We ran r²SCAN on cleavage along the (010) plane of nickel monosilicide (space group Pnma, no. 62) (MnP-type structure, axes b < a < c) (remark: this method missed its lab check; leaves out plastic flow and lattice trapping) and found that its Griffith K_Ic for the least tough crack-front direction is 0.93 MPa m^0.5 and its highest mode-I Griffith critical stress intensity K_G among all crack-front directions is 0.97 MPa m^0.5.
We ran r²SCAN on cleavage along the (100) plane of titanium disilicide (space group Fddd, no. 70) (C54 structure, axes b < a < c) (remark: this method missed its lab check; r2SCAN probably overstates the clean faces' magnetism; leaves out plastic flow and lattice trapping) and found that its Griffith K_Ic for the least tough crack-front direction is 1.02 MPa m^0.5 and its highest mode-I Griffith critical stress intensity K_G among all crack-front directions is 1.09 MPa m^0.5.
When cleavage on the (100) plane of Rh (space group Fm-3m) is calculated with r²SCAN (remark: this method missed its lab check; leaves out plastic flow and lattice trapping), the Griffith K_Ic for the least tough crack-front direction is 1.50 MPa m^0.5 and the highest mode-I Griffith critical stress intensity K_G among all crack-front directions is 1.52 MPa m^0.5.
When cleavage on the (001) plane of TiAl3 (space group I4/mmm) (D022 structure) is calculated with r²SCAN (remark: this method missed its lab check; r2SCAN probably overstates the clean faces' magnetism; leaves out plastic flow and lattice trapping), the Griffith K_Ic for the least tough crack-front direction is 0.90 MPa m^0.5 and the highest mode-I Griffith critical stress intensity K_G among all crack-front directions is 0.91 MPa m^0.5.
We ran r²SCAN on cleavage on the (100) plane of ZrN (space group Fm-3m) (remark: this method missed its lab check; leaves out plastic flow and lattice trapping) and found that its ideal brittle (Griffith) fracture toughness under mode I loading is 1.17 MPa m^0.5.
We ran r²SCAN on cleavage along the (111) plane of niobium monocarbide (space group Fm-3m, no. 225) (remark: this method missed its lab check; leaves out plastic flow and lattice trapping) and found that its ideal brittle (Griffith) fracture toughness under mode I loading is 1.79 MPa m^0.5.
We ran r²SCAN on cleavage along the (100) plane of molybdenum disilicide (space group I4/mmm, no. 139) (C11b structure) (remark: this method missed its lab check; leaves out plastic flow and lattice trapping) and found that its Griffith K_Ic for the least tough crack-front direction is 1.51 MPa m^0.5 and its highest mode-I Griffith critical stress intensity K_G among all crack-front directions is 1.54 MPa m^0.5.
We ran r²SCAN on cleavage on the (100) plane of RuSi (space group Pm-3m) (remark: this method missed its lab check; r2SCAN probably overstates the clean faces' magnetism; leaves out plastic flow and lattice trapping) and found that its Griffith K_Ic for the least tough crack-front direction is 1.13 MPa m^0.5 and its highest mode-I Griffith critical stress intensity K_G among all crack-front directions is 1.15 MPa m^0.5.